First-principles data

| Compound | System | Theory | Remark | ΔE_bulk of the parent phase relative to the m-phase (P21/c) [meV per cation] |
|---|---|---|---|---|
| a free-standing (100) film of 6 cation layers cut from cubic (Fm-3m) ZrO2 | bare, held to its symmetry | r2SCAN on r2SCAN+rVV10 geometries | not checked against measurements | 167.6 |